chalcopyrite ZnSnP2 / HSE06 / assured complexity factor of the holes in HSE06: 1.9 / assured density-of-states mass of the holes in HSE06: 0.76 mₑ / complexity factor of the electrons in HSE06: 0.9 / electron mass in HSE06, in the lightest direction: 0.12 mₑ / electron mass in HSE06, in the heaviest direction: 0.12 mₑ / least vertical distance from the electrons' band to the next, near its edge, in HSE06: 0.25 eV